DFT results

Task: estimate the ωB97M-V/SMD//B3LYP-D4 result for the second transition state in the aqueous cleavage of the Si-O bond of Si(CH3)2(OH)-OSiH3 (a cluster model of a low-k organosilicate) by acid hydrolysis with H3O⁺ (3 further explicit waters, etchant at 1 mol/L, associative path; at this point: Si-O breaks and H transfer).
Answer: Si–O(leaving group) Wiberg bond index 0.23, partial charge on the central Si from IAO population analysis 1.66 e and partial charge on the leaving oxygen from intrinsic atomic orbital analysis -0.86 e

Q: What does DD-PBE0 on HSE06 geometries give for a nearest-neighbor As<sub>Si</sub>–F<sub>i</sub> pair in alpha-quartz O<sub>2</sub>Si (P3<sub>2</sub>21, No. 154) (charge +1, spin 1/2, about C1 symmetry)?
A: The total net spin on arsenic atoms is 0.00 electrons, the total net spin on fluorine atoms is 0.58 electrons, the total net spin on oxygen atoms is 0.44 electrons and the total net spin on silicon atoms is -0.01 electrons.

Task: estimate the rev-vdW-DF2 result for the reaction SiCl3F* → SiCl3* + F* on Co/Si-terminated CoSi(100) (remark: this method missed its lab check; DFT didn't follow the whole path).
Answer: activation energy from the adsorbed reactant 0.36 eV and E<sub>TS</sub> relative to the gas-phase reactant -0.23 eV

Task: estimate the RPBE//rev-vdW-DF2 result for Mo(C<sub>6</sub>H<sub>6</sub>)<sub>2</sub> on O/Mo(110) at an O precoverage of 11.4 atoms/nm² (1.75 nm² cell) (remark: the same calculation in rev-vdW-DF2 missed its lab check on clean surfaces; includes a transfer of charge that depends on the cell, and is probably overstated; the layer has a lower arrangement that the search missed).
Answer: chemisorption or physisorption energy (negative if bound) -0.92 eV

Task: estimate the PBEsol + non-self-consistent spin-orbit coupling on rescaled r2SCAN geometries result for a free-standing (001) slab, 0.4 nm thick, of Mo<sub>2</sub>N (I4<sub>1</sub>/amd, No. 141) (6 atomic layers, 300 K, current along the less conductive in-plane <100> axis) (remark: not checked against measurements).
Answer: ballistic conductance normalised to width 1.95 G₀/nm, ballistic conductance per unit cross-sectional area 0.385 ×10¹⁵ S/m², (G<sub>bal</sub>/A)/(G<sub>bal</sub>/A)_bulk 0.409 and ratio of electrical conductivity to that of the bulk for a common constant relaxation time 0.242

Q: What does LC-ωPBE-D3(BJ)/SMD//B3LYP-D4 with no outer waters and a literature proton hydration energy give for the aqueous equilibrium [Cu(C6H5O7)(H2O)3]⁻ ⇌ [Cu(C6H5O7)(OH)(H2O)]²⁻ + H2O + H⁺ (ligand, in any protonation state: citrate) (remark: the same calculation in ωB97M-V/SMD missed its lab check; the method's mean absolute error on like measurements is 4.1 log units)?
A: The pK_a at 25 °C is 9.4.

Q: What does RPBE on rescaled PBEsol geometries give for the (3 -1 1) free surface of AlRu (Pm-3m, No. 221) (unreconstructed, vicinal to Al-ended (100), third lowest-energy edge termination in PBEsol at midway chemical potentials, whose least coordinated atom is Al with 7 neighbours, with 1 fewer Al atom per period than the crystal and its terraces would have) (remark: not checked against measurements)?
A: The vacuum work function is 4.14 eV.

Q: What does r2SCAN + T-matrix and Boltzmann transport give for the point defect H<sub>i</sub> in AsGa (charge -1, no free-carrier scattering, 1e20 defects/cm³) (remark: this method missed its lab check on dopants that give free carriers; the defect's scattering is probably a little low)?
A: The κ<sub>L</sub> (300 K, boundary MFP 20 nm) is 5.55 W/m-K, the κ<sub>L</sub> (300 K, boundary MFP 100 nm) is 10.2 W/m-K and the κ<sub>L</sub> (300 K, boundary MFP 1000 nm) is 16.5 W/m-K.

Q: What does HSE06 (partly with r2SCAN force constants) + T-matrix and Boltzmann transport give for the point defect H<sub>i</sub> in OZn (charge +1, no free-carrier scattering, 1e20 defects/cm³) (remark: the same calculation in r2SCAN missed its lab check on dopants that give free carriers; the defect's scattering is probably a little low; rough, as an atom is too loosely held to be harmonic)?
A: The average rate of phonon scattering by defects at 1.5 THz is 61 ns⁻¹, the average rate of phonon scattering by defects at 2 THz is 120 ns⁻¹, the average rate of phonon scattering by defects at 3 THz is 59 ns⁻¹ and the average rate of phonon scattering by defects at 4 THz is 57 ns⁻¹.

Task: estimate the RPBE at r2SCAN's lattice result for a nearest-neighbor V<sub>Ga</sub>–H<sub>i</sub> pair in GaInO<sub>4</sub>Zn (P2/m, No. 10) (Ga and Zn ordered in rows, charge -2, Cs symmetry, local vibrational mode: the highest of 3, mainly a stretch of O-H).
Answer: vibrational frequency in the harmonic approximation 3275 cm-1

Q: What does r2SCAN+rVV10 + transition-state theory with a kT/h prefactor give for near-interfacial V_O in an amorphous Al<sub>2</sub>O<sub>3</sub>/In<sub>3</sub>GaZn<sub>2</sub>O<sub>8</sub> bilayer, both layers amorphous (5.1 Å into the amorphous Al2O3 from interface 2, total charge 0, reaction: the O vacancy + H2 → 2 H on its cations) (remark: one path at one site in one model; not checked against measurements)?
A: The lg(k<sub>f</sub>/s⁻¹), ZPE-corrected, at 125 °C is 1.9, the lg(k<sub>f</sub>/s⁻¹), ZPE-corrected, at 400 °C is 6.6, the log10(k<sub>rev</sub>/s⁻¹) with zero-point energy correction at 125 °C is -5.6 and the log10(k<sub>rev</sub>/s⁻¹) with zero-point energy correction at 400 °C is 2.2.

Task: estimate the HISS result for a nearest-neighbor C<sub>O</sub>–H<sub>i</sub> pair in m-HfO<sub>2</sub> (on the O site with 4 Hf neighbours at a mean 2.20 Å, net spin 1 μB at charge -2 and 0 μB at charge -3) (remark: one charge is never the lowest (negative U); the pair isn't bound at some charges; this method missed its lab check).
Answer: triple acceptor level (2−/3−) above E<sub>v</sub> 3.86 eV and triple acceptor level (2−/3−) below E<sub>c</sub> 2.71 eV

Task: estimate the harmonic transition-state theory on rev-vdW-DF2 result for the reaction Cu(acac)2* → Cu(CH3C(O)CHC(CH2)O)(acac)* + H* on Al-terminated θ-CuAl2(001) precovered with 3.8 CH3 per nm² (1.83 nm² cell, acac: acetylacetonate) (remark: this method missed its lab check on clean surfaces' barriers; the surface itself rearranges; it may split as it lands; the search may have missed a lower arrangement of the layer; may be too fast, as any rise to the separated fragments isn't counted).
Answer: log10(k<sub>1</sub>/s⁻¹), forward step, T = 200 °C 3.9, log10(k<sub>1</sub>/s⁻¹), forward step, T = 300 °C 5.3 and log10(k<sub>1</sub>/s⁻¹), forward step, T = 400 °C 6.4

Q: What does RPBE//rev-vdW-DF2 give for the CH(a) → C(a) + H(a) step on an Al<sub>3</sub>Ta(110) slab with Al termination (remark: not checked against measurements)?
A: The reaction energy at infinite separation of the adsorbed species is 1.27 eV.

Q: What does rev-vdW-DF2 give for the reaction SiH2Cl2* → SiH2Cl* + Cl* on Si-terminated C54-TiSi2(111) precovered with 8.8 Br per nm² (1.36 nm² cell) (remark: this method missed its lab check on clean surfaces' barriers; the surface itself rearranges; the layer rearranges into a lower form than its reference; the layer has a lower arrangement that the search missed; counts from the reactant's rearranged layer; the top may be too high, as its layer is in a higher form than the reactant's; the search may have missed a lower arrangement of the layer; may include a further rebuilding of the surface; the layer is metastable; only an estimate, as no saddle converged)?
A: The activation energy from the adsorbed reactant is 2.85 eV.

Q: What does LAK on r2SCAN geometries give for an O atom (bonded to 3 Ga at 1.83 to 1.91 Å) (the higher in coupling of 2 such) in Ga<sub>2</sub>O<sub>3</sub> in the amorphous phase (defect-free, quenched sample 2) (remark: such values missed their lab check; a learned potential made the glass)?
A: The C_Q (e²qQ/h) of ¹⁷O is 5.85 MHz.

Task: estimate the harmonic transition-state theory on optB88-vdW//rev-vdW-DF2 result for NH<sub>2</sub>(ads) → NH(ads) + H(ads) on Al<sub>3</sub>Sc(111) with mixed Al/Sc termination (remark: the same calculation in rev-vdW-DF2 missed its lab check on barriers).
Answer: log10(k<sub>1</sub>/s⁻¹), forward step, T = 200 °C 4.2, log10(k<sub>1</sub>/s⁻¹), forward step, T = 300 °C 5.8, log10(k<sub>1</sub>/s⁻¹), forward step, T = 400 °C 6.8 and log10 of the reverse reaction rate per site in s⁻¹ at unit coverages and 300 °C -1.0

Q: What does r2SCAN-D4//ωB97X-D3(BJ) give for neutral loss of NH<sub>3</sub> on electron ionization of gaseous AgCl(NH<sub>3</sub>) (products: AgCl⁺ + NH<sub>3</sub> + 2 e⁻) (remark: not checked against measurements)?
A: The thermochemical threshold E<sub>th</sub>(0 K) is 11.32 eV.

Task: estimate the scalar-relativistic PBE0 result for a free pair of neutral calcium and iridium atoms (lowest electronic state found, head-on collision, by centre-of-mass energy) (remark: not checked against measurements; lacks spin-orbit coupling, which matters here).
Answer: minimum interatomic separation R<sub>min</sub> in a collision at 1 eV 1.712 angstrom, minimum interatomic separation R<sub>min</sub> in a collision at 3 eV 1.633 angstrom, minimum interatomic separation R<sub>min</sub> in a collision at 10 eV 1.485 angstrom, minimum interatomic separation R<sub>min</sub> in a collision at 30 eV 1.303 angstrom and minimum interatomic separation R<sub>min</sub> in a collision at 100 eV 1.066 angstrom

Q: What does HSE06 on r2SCAN+rVV10 geometries give for oxygen-deficient m-Hf<sub>0.5</sub>Zr<sub>0.5</sub>O<sub>2</sub>, S.G. P21/c, 3.12% of the oxygen sublattice vacant without charge compensation (stress-free, one quasi-random Hf16Zr16O62 cell) (remark: not checked against measurements)?
A: The HOMO energy relative to the polar Pca2_1 phase, anion-aligned is 0.54 eV and the anion-aligned conduction band edge, with the polar Pca21 phase's conduction band edge as zero is -0.08 eV.

Q: What does scalar-relativistic r2SCAN give for a free pair of neutral vanadium and hafnium atoms (lowest electronic state found, relative to the separate atoms) (remark: not checked against measurements)?
A: The interatomic potential energy U(r) at r = 0.3 Å is 9237.7 eV, the interatomic potential energy U(r) at r = 0.35 Å is 6144.7 eV, the interatomic potential energy U(r) at r = 0.4 Å is 4177.6 eV, the interatomic potential energy U(r) at r = 0.45 Å is 2899.3 eV, the interatomic potential energy U(r) at r = 0.5 Å is 2064.3 eV and the interatomic potential energy U(r) at r = 0.6 Å is 1115.8 eV.

Task: estimate the PBEsol result for a single Ru adatom on Ru(0001), with a full layer of H in fcc hollows (including any reaction with the surface) (remark: the same calculation in r2SCAN+rVV10 missed its lab check; it reacts with the surface, and a lower structure may well be missing).
Answer: E<sub>b</sub> = E<sub>slab</sub> + E<sub>atom</sub> − E<sub>slab</sub>+atom 4.84 eV

Task: estimate the r2SCAN + T-matrix and Boltzmann transport result for the point defect Co<sub>C</sub> in 4H-CSi (P6<sub>3</sub>mc, No. 186) (4H polytype, quasi-cubic (k) C site, charge +1, Co relaxed off the site, like an interstitial beside a vacancy, no free-carrier scattering, 1e20 defects/cm³) (remark: this method missed its lab check on dopants that give free carriers; the defect's scattering is probably a little low).
Answer: average inverse relaxation time for phonon-defect scattering at 2 THz (force-constant change ΔK only) 0.88 ns⁻¹, average inverse relaxation time for phonon-defect scattering at 3 THz (force-constant change ΔK only) 8.9 ns⁻¹, average inverse relaxation time for phonon-defect scattering at 4 THz (force-constant change ΔK only) 150 ns⁻¹, average inverse relaxation time for phonon-defect scattering at 6 THz (force-constant change ΔK only) 49 ns⁻¹, average inverse relaxation time for phonon-defect scattering at 8 THz (force-constant change ΔK only) 150 ns⁻¹ and average inverse relaxation time for phonon-defect scattering at 12 THz (force-constant change ΔK only) 140 ns⁻¹

Q: What does ωB97M-V//ωB97X-D3(BJ) give for gaseous CrO(OH) (name: hydroxooxochromium) (remark: not checked against measurements)?
A: The adiabatic ionization potential is 8.75 eV, the vertical electron affinity is 0.91 eV and the EA_ad is 1.19 eV.